Sn2ZnNi [P-3m1], pressurized to 7.5 GPa by DFT-LDA → lowest optical phonon frequency at Γ (imaginary shown as negative) 142.1 cm-1
NiMnZnO4 [Imma] by HSE06 hybrid DFT → net spin moment 0.14 Bohr magnetons per atom; vs measured: NiMnZnO4 (spinel, Fd-3m): saturation moment per atom 0.124 μB (4.2 K)
h-boron nitride [P63/mmc], (0001)-plane biaxial strain: -4.5%, cell clamped out of plane by r2SCAN+rVV10 (remark: doubtful) → orientationally averaged effective hole mass (harmonic average) 0.983 mₑ
GaInCu2O4 [C2/m], -2% strain applied along the [001] axis by r2SCAN meta-GGA → mean atomic volume 12.2 Å³/atom